Computed values

Formula  Symmetry  Case  Theory  Remark  Result
W  Im$\bar{3}$m  Hf substitutional (Hf$_\text{W}$)  r2SCAN  not checked against measurements  solution energy (against bulk Hf) -0.15 eV
MoP  P$\bar{6}$m2  P-site Pt (Pt$_\text{P}$), chemical potentials bounded by the elemental phases or spontaneous vacancy formation, competing compounds not considered  RPBE on r²SCAN geometries  not checked against measurements  solution energy (Mo-rich, Pt from bulk Pt) 1.57 eV; solution energy (P-rich, Pt from bulk Pt) 2.83 eV
Ga interstitial in a-La$_2$Si$_2$O$_7$  -  +1 charge state, Fermi level at the middle of the gap, averaged over supercells using the most stable site in each  HSE06 on r²SCAN geometries  not checked against measurements; a learned potential made the glass  solution energy (against a free Ga atom) -2.18 eV
RuAl  Pm$\bar{3}$m  Al-site Zr (Zr$_\text{Al}$), chemical potentials bounded by the elemental phases or spontaneous vacancy formation, competing compounds not considered  optB86b-vdW on r²SCAN geometries  not checked against measurements  solution energy (Ru-rich, Zr from bulk Zr) -1.34 eV; solution energy (Al-rich, Zr from bulk Zr) -0.08 eV
NbAl$_3$  I4/mmm  Al-site Na (Na$_\text{Al}$), lowest of the nonequivalent sites, elemental-reference or zero-vacancy-energy bounds for the rich limits, equilibrium with other compounds disregarded  r2SCAN  not checked against measurements  solution energy (Nb-rich, Na from bulk Na) 2.03 eV; solution energy (Al-rich, Na from bulk Na) 2.67 eV
Ni interstitial in a-SrTiO$_3$  -  +2 charge state, Fermi level at the middle of the gap, averaged over supercells using the most stable site in each  PBEsol on r²SCAN geometries  not checked against measurements; a learned potential made the glass  solution energy (against bulk Ni) 1.04 eV; solution energy (against a free Ni atom) -4.42 eV
Ni2Si  Pnma  Ga on Ni's site, the lowest of the inequivalent sites, rich limits set by the pure elements or spontaneous vacancies, ignoring other compounds  PBEsol on r²SCAN geometries  not checked against measurements  solution energy (Ni-rich, Ga from bulk Ga) 1.57 eV; solution energy (Si-rich, Ga from bulk Ga) 0.64 eV
La interstitial in a-Si$_4$O$_5$N$_2$  -  +3 charge state, Fermi level at the middle of the gap, averaged over supercells using the most stable site in each  r²SCAN+rVV10 on r²SCAN geometries  not checked against measurements; a learned potential made the glass  solution energy (against bulk La) -0.31 eV; solution energy (against a free La atom) -4.52 eV